dissociative electron attachment to gas-phase C2F3Cl yielding CFClCF⁻ + F, parent molecule: chlorotrifluoroethylene by ωB97M-V//ωB97X-D3(BJ) (remark: not checked against measurements) → thermodynamic threshold (T = 0 K) 2.92 eV
β-phase Si3N4(0001) covered by 6.0 OH and 6.0 NH per nm², reaction O-H* + Hf(NMe2)4 → O-Hf(NMe2)3* + HNMe2 (Hf(NMe2)4 = tetrakis(dimethylamido)hafnium), slab cell with a surface area of 1.50 nm² by optB88-vdW//r2SCAN+rVV10 (remark: r2SCAN+rVV10 missed its lab check on barriers; a lower path may exist; the slab has a lower form) → activation barrier from the adsorbed state 0.05 eV, ETS − E(separated reactants) -1.14 eV
a-SiO2 slab with 4.1 surface OH per nm², reaction O-H* + MoOCl4 → O-MoOCl3* + HCl at a full inhibitor layer of bis(dimethylamino)dimethylsilane (bound by SiMe2(NMe2)2 + H* → SiC4H12N* + C2H7N; 2.1 per nm²), slab cell with a surface area of 1.45 nm² by r2SCAN+rVV10 (remark: one patch of a glass that a learned potential made; the slab has a lower form) → length of the reacting H–Cl bond in the transition-state structure 1.59 Å, length of the reacting Mo–O bond in the transition-state structure 2.07 Å, minimum reacting O-H separation at the transition state among 3 1.06 Å, TS O–H distance (reacting, longest of 3) 1.39 Å, length of the reacting Mo–Cl bond in the transition-state structure 2.79 Å
4H-SiC (space group P63mc, no. 186), B(C), 4H, C(k) site, neutral charge state, 1 unpaired electron, directionally averaged by r2SCAN + T-matrix and Boltzmann transport (remark: this method missed its lab check; leaves out scattering by the defect's spin or reorientation; rough, as its electronic state depends on the k-points; the force constants are rough) → critical defect concentration for a 10% drop in κL at 300 K 6.5e+18 per cm³, critical defect concentration for a 50% drop in κL at 300 K 9.8e+19 per cm³